We ran r2SCAN on Ho2Ni2Pb (Cmmm) (remark: 4f moments left out) and found that its magnetic moment per atom is 0.00 μ_B/atom.

When VPtO₄ (Cmmm) is calculated with r2SCAN, the magnetic moment per atom is 0.00 μ_B/atom.

When Cr3AlC2 (P-6m2) is calculated with r2SCAN, the magnetic moment per atom is 0.93 μ_B/atom.

When Sc₃CsTe₄ (P3̄m1) is calculated with r2SCAN, the magnetic moment per atom is 0.00 μ_B/atom.